TiTa3 [Fm-3m]; r2SCAN, from the optical spectrum; plasma energy of the free electrons 7.05 eV
Ba4Bi3O11 [Amm2]; r2SCAN, from the optical spectrum; plasma energy of the free electrons 1.31 eV
Ba2ScAs2 [Ibam], wavelength: 633, thickness: 10; PBEsol, from the optical spectrum; plasma energy of the free electrons 2.01 eV
La2ZnBi4 [P-4m2]; r2SCAN, from the optical spectrum; plasma energy of the free electrons 4.64 eV